Computed values

1. FeNiGe (P-62m): DFT-r2SCAN mean density of states in a window of roughly ±0.4 eV centred on EF 0.654 states/eV per atom, spin polarization around the Fermi energy -48.45 %, largest local spin magnetic moment μ_spin 2.729 μ_B
2. AgGa6 (P4/mmm), Ga-site Al (AlGa) (12-fold site), 1/24 substitution: DFT-PBEsol mean density of states in a window of roughly ±0.4 eV centred on EF 0.362 states/eV per atom
3. YMo2Si2C (P4/mmm), neutral Y interstitial (Y_{i}), 48-atom host supercell: DFT-PBEsol mean density of states in a window of roughly ±0.4 eV centred on EF 0.537 states/eV per atom
4. Y2Ag2Mg3 (C2/m): DFT-HSE06 mean density of states in a window of roughly ±0.4 eV centred on EF 0.531 states/eV per atom
5. Cu2C3S3 (P-1), Cu-site Be (BeCu) (site 2 of 3), 1/8 substitution: MS1 mean density of states in a window of roughly ±0.4 eV centred on EF 0.193 states/eV per atom
6. NbFeNiGa (I-4m2), neutral Fe-on-Nb antisite (FeNb), 32-atom host supercell: DFT-r2SCAN (remark: doubtful: the cells may be in different spin or electronic states, so their differences needn't come from the stated change) mean density of states in a window of roughly ±0.4 eV centred on EF 0.735 states/eV per atom, net μ_spin per cell 17.83 μ_B
7. Hf5Ti2C7 (P-1), Hf-site Na (NaHf) (site 3 of 3), 1/10 substitution: MS-PBEl mean density of states in a window of roughly ±0.4 eV centred on EF 0.259 states/eV per atom
8. NbIr (Pmma): DFT-PBEsol mean density of states in a window of roughly ±0.4 eV centred on EF 0.856 states/eV per atom
9. YRh3B2 (P6/mmm), B-site N (NB), 1/12 substitution: HSE12s mean density of states in a window of roughly ±0.4 eV centred on EF 0.291 states/eV per atom
10. Ti5NbSb2 (P-4m2): r2SCAN-L mean density of states in a window of roughly ±0.4 eV centred on EF 1.383 states/eV per atom
11. LuCoH3 (Cmcm), neutral H vacancy (VH) (4-fold site), 30-atom host supercell: DFT-r2SCAN mean density of states in a window of roughly ±0.4 eV centred on EF 0.199 states/eV per atom
12. La4RhO7 (C2/m): DFT-PBEsol mean density of states in a window of roughly ±0.4 eV centred on EF 0.299 states/eV per atom
13. LaPdP (P63/mmc): DFT-PBEsol (remark: doubtful) mean density of states in a window of roughly ±0.4 eV centred on EF 0.394 states/eV per atom
14. PtPdAuBi (F-43m), neutral Bi vacancy, 32-atom cell: DFT-PBEsol (remark: doubtful) mean density of states in a window of roughly ±0.4 eV centred on EF 0.482 states/eV per atom
15. Ti4VCrN6 (C2/m), neutral N vacancy (Vac_{N}) (next to 1 Cr, 3 Ti and 2 V), 24-atom host supercell: DFT (LDA) mean density of states in a window of roughly ±0.4 eV centred on EF 0.557 states/eV per atom, spin polarization around the Fermi energy 6.88 %, net μ_spin per cell 2.857 μ_B, largest local spin magnetic moment μ_spin 2.020 μ_B
16. SrCuZn (P-62m): DFT-HSE06 mean density of states in a window of roughly ±0.4 eV centred on EF 0.492 states/eV per atom